{"formula": "hcp Ni", "xc": "DFT (r2SCAN)", "remark": "doubtful", "magnetic moment per atom [μB/atom]": 0.72, "expt.": "Ni (Fm-3m): saturation moment per atom 0.62 μB (0 K)"}
{"formula": "TaZrGe₂", "sg": "Pmmm, #47", "xc": "DFT-PBE", "formation energy from the elements [eV atom⁻¹]": -0.31}
{"formula": "Heusler SnAg₂Li", "sg": "Fm3̄m, #225", "xc": "DFT-PBEsol", "theoretical band-gap energy [eV]": 0.00}
{"formula": "MgCdZn2O4", "sg": "P4/mmm", "case": "1 + 1 superlattice", "xc": "DFT-PBE", "remark": "doubtful: the gap is so narrow that the bands may be inverted", "CBM effective mass [m_e]": 0.20}
{"formula": "In3AlAs2P2", "sg": "Cm", "case": "2 + 2 superlattice", "xc": "PET-MAD-S 1.6 (machine-learned potential)", "volume per atom [Å³ per atom]": 25.6}
{"formula": "SnPdAuAg", "sg": "Pmn2₁, #31", "xc": "MACE-MPA-0 (machine-learned potential)", "ΘD (elastic) [K]": 154.4}
{"formula": "ZrSSe", "case": "2D slab, double layer, interlayer rotation 180°, Se at the S top site", "xc": "DFT-PBE", "remark": "doubtful", "CBM depth below vacuum [eV]": 5.32}
{"formula": "SnPbCSi", "sg": "Pm", "case": "4 + 4 superlattice", "xc": "r2SCAN+D3(BJ)", "remark": "doubtful: it includes the strain energy of another functional's geometry", "formation energy from the elements [eV atom⁻¹]": 0.88}
{"formula": "SnTiLaNaO₆", "sg": "P4/mmm, #123", "case": "superlattice period 2 + 2", "xc": "DFT-PBEsol", "remark": "doubtful", "direction-averaged hole mass mh (harmonic mean) [m_e]": 1.937}
{"formula": "Sb2SeTe2", "case": "sheet, two layers, parallel, Te over Te", "xc": "SevenNet-l3i5+D3(BJ) (machine-learned potential)", "interlayer binding energy of the bilayer [J/m2]": 0.443}
{"formula": "PdAu", "sg": "P-6m2", "xc": "DFT (LDA)", "DOS near EF (about ±0.4 eV) [states/eV per atom]": 0.666}
{"formula": "ordered Sn₀.₂₅Ge₀.₂₅Si₀.₅O₂", "sg": "Pm, #6", "case": "superlattice period 2 + 2", "xc": "DFT-PBE", "CBM effective mass [m_e]": 0.33}
{"formula": "InS", "case": "sheet, two layers, parallel, S over In", "xc": "DFT (LDA)", "CBM depth below vacuum [eV]": 5.05}
{"formula": "AlMnSi", "sg": "P4/nmm, #129", "xc": "SevenNet-0 (machine-learned potential)", "bulk elastic modulus [GPa]": 133}
{"formula": "WSSe", "case": "sheet, two layers, parallel, Se over a hollow", "xc": "HSE06@PBE", "theoretical band-gap energy [eV]": 1.57}
{"formula": "Re₄Nb₂TiTa", "sg": "P2/m, #10", "case": "superlattice period 1 + 1", "xc": "MACE-MPA-0 (machine-learned potential)", "GH [GPa]": 115.1, "E_VRH [GPa]": 305.9, "Poisson's ratio (Hill)": 0.329, "polycrystalline P-wave velocity [km s⁻¹]": 5.481, "polycrystalline shear wave velocity [km s⁻¹]": 2.766, "ΘD (elastic) [K]": 366.4}
{"formula": "zinc-blende GaSb", "sg": "F-43m", "xc": "DFT-PBE", "theoretical density [g/cm³]": 5.297, "mean nearest-neighbour distance [angstrom]": 2.691, "a-axis lattice constant [angstrom]": 6.216, "average nearest-neighbor distance around Ga (CN = 4) [angstrom]": 2.691, "expt.": "density 5.619 g/cm³ (sphalerite), a = 6.096 Å (zincblende, 298 K)"}
{"formula": "BiSbSe₃", "sg": "Cc, #9", "xc": "GLLB-SC", "direction-averaged hole mass mh (harmonic mean) [m_e]": 0.726}
{"formula": "PtO₂", "case": "2D slab, double layer, interlayer rotation 180°, O over a subsurface O site", "xc": "MS2", "ionization energy [eV]": 7.26}
{"formula": "Sn₂Cu₂CeLa", "sg": "P3̄m1, #164", "case": "superlattice period 1 + 1", "xc": "DFT-PBE", "magnetic moment per atom [μB/atom]": 0.15}
{"formula": "CoNiCu2Al4", "sg": "P4/mmm", "case": "1 + 1 superlattice", "xc": "PW91", "DOS near EF (about ±0.4 eV) [states/eV per atom]": 0.313, "spin polarization near EF [%]": -1.27, "largest on-site spin moment [μB]": 0.494}
{"formula": "ordered TiTa₀.₅Nb₀.₅CuRu", "sg": "Pmm2, #25", "case": "superlattice period 2 + 2", "xc": "DFT-PBEsol", "formation energy from the elements [eV atom⁻¹]": -0.23}
{"formula": "ordered AlSe₀.₅S₀.₅", "case": "2D slab, untwisted bilayer, Se facing a hollow of the other layer", "xc": "PW91", "remark": "doubtful", "ionization energy [eV]": 5.90}
{"formula": "TiHfLaKO₆", "sg": "Pmm2, #25", "case": "superlattice period 2 + 2", "xc": "DFT-PBEsol", "formation energy from the elements [eV atom⁻¹]": -3.29}